Calculations on ordered La2CoSi1.5Ge0.5 (Cm) with DFT-r2SCAN yield an average bond length from Ge to its 2 closest atoms of 2.456 Å and an average bond length from Si to its 2 closest atoms of 2.402 Å.
Calculations on the point defect O_i (q = 0) in TaC (P63/mmc) (36-atom supercell) with DFT-r2SCAN yield a maximum change in position of a host atom of 0.392 Å.